First-principles data

Ti3Zn (space group Pmmn) by r2SCAN meta-GGA -> unscreened plasma energy of the conduction electrons 2.05 eV, minimum unscreened plasma energy over polarizations 1.72 eV, energy of the lowest plasmon mode 15.49 eV, Q_LSP (−ε′/ε″) at 633 nm 0.03, solar absorptance of an opaque sample 41 %, daylight transmittance of a 10 nm film 19 %
tetragonal barium palladium copper antimonide (Ba2PdCu3Sb4) (space group P-4m2, tetragonal) by r2SCAN meta-GGA -> unscreened plasma energy of the conduction electrons 4.15 eV, minimum unscreened plasma energy over polarizations 2.52 eV, energy of the lowest plasmon mode 12.26 eV, solar absorptance of an opaque sample 46 %, daylight transmittance of a 10 nm film 44 %, spectral width of the hyperbolic regime 0.00 eV
orthorhombic potassium platinum germanide (KPtGe2) (space group Cmcm, orthorhombic) by r2SCAN meta-GGA -> unscreened plasma energy of the conduction electrons 4.08 eV, minimum unscreened plasma energy over polarizations 2.59 eV, energy of the lowest plasmon mode 13.05 eV, Q_LSP (−ε′/ε″) at 633 nm 0.06, solar absorptance of an opaque sample 51 %, daylight transmittance of a 10 nm film 38 %
monoclinic lanthanum zinc germanide (La3Zn2Ge4) (space group C2/m, monoclinic) by r2SCAN meta-GGA -> unscreened plasma energy of the conduction electrons 2.45 eV, minimum unscreened plasma energy over polarizations 1.92 eV, energy of the lowest plasmon mode 13.74 eV, solar absorptance of an opaque sample 47 %, daylight transmittance of a 10 nm film 22 %, spectral width of the hyperbolic regime 0.00 eV